First-principles data

Within r2SCAN, a Si dangling bond (backed by two Si and one O) near the interface of SiO2 on Si(001) (model 3) (0.7 Å into the Si from interface 2, total charge +1, reaction: Si-H + H in a bond of the channel → bare Si + H2) (remark: one path at one site in one model; the H2 is bound to the site; the same calculation in HSE06 missed its lab check) is found to have a relative energy of the initial configuration (zero: isolated neutral dangling bond + gaseous H2 + hole at the top of the Si valence band) of -0.25 eV, a transition-state energy ETS referenced to an isolated neutral DB, H2(g) and a hole at the silicon valence band edge of 0.75 eV and an EFS relative to isolated DB⁰ + H2(g) + h⁺ at the Si VBM of 0.18 eV.